| Formula | Space group | Method | Remark | Formation energy [eV/atom] | experiment |
|---|---|---|---|---|---|
| Sc$_2$Ge$_2$Se$_5$ | P$\bar{3}$m1 | DFT-r2SCAN | doubtful: it includes the strain energy of another functional's geometry | -1.1 | - |
| Pd$_8$GeSi$_7$ | Pm | DFT-PBEsol | - | -0.6 | - |
| Pb$_4$SiGe$_7$ | P3m1 | DFT-PBEsol | doubtful: it includes the strain energy of another functional's geometry | 0.3 | - |
| ZnNiAs$_2$Te$_2$ | Pmn2$_1$ | DFT (LDA) | - | 0.0 | - |
| Ti$_2$GeSi$_3$ | C2 | MACE-MPA-0 (machine-learned potential) | - | -0.5 | - |
| Y₂ScIn₃AlGaN₈ | Cm, no. 8 | DFT-PBE | - | -0.8 | - |
| Ti-Cu compound TiCu$_2$ | Cmcm | r2SCAN+rVV10 | doubtful: it includes the strain energy of another functional's geometry | -0.1 | - |
| 10H-PbI$_2$ | - | PBE+D3 | doubtful: it includes the strain energy of another functional's geometry | -1.0 | PbI2 (P-3m1): formation enthalpy -167 kJ/mol |